First-principles data

Compound; System; Functional; Remark; C_Q(¹⁷O) [MHz]
non-crystalline InGaZnO4 formed by cooling at 270 kelvin per picosecond; "O atom (bonded to 1 In and 2 Ga; to 2 In and 2 Ga without the defect; 2.71 Å from the defect) at an O vacancy holding one H (charge -1; as H on metal; the missing O was bonded to 2 In and 2 Ga; nearest metals Ga at 2.1 Å, In at 2.4 Å, Ga at 2.4 Å, In at 2.8 Å and In at 3.2 Å)"; HSE06 on r²SCAN geometries; "such values missed their lab check; a learned potential made the glass; it may ionize in a larger cell; metals trap two of the electrons, and in HSE06 such forms are almost never as stable as charge +1; includes a lasting rearrangement of the glass"; 3.43